First-principles data

scalar-relativistic r²SCAN predicts that an isolated pair of neutral Ne and La atoms (lowest electronic state found, relative to the separate atoms) (remark: not checked against measurements) has an energy relative to the separated atoms at R = 0.2 Å of 9902.3 eV, an energy relative to the separated atoms at R = 0.25 Å of 6090.1 eV, an energy relative to the separated atoms at R = 0.3 Å of 4036.5 eV, an energy relative to the separated atoms at R = 0.35 Å of 2796.1 eV, an energy relative to the separated atoms at R = 0.4 Å of 1972.4 eV and an energy relative to the separated atoms at R = 0.45 Å of 1420.5 eV.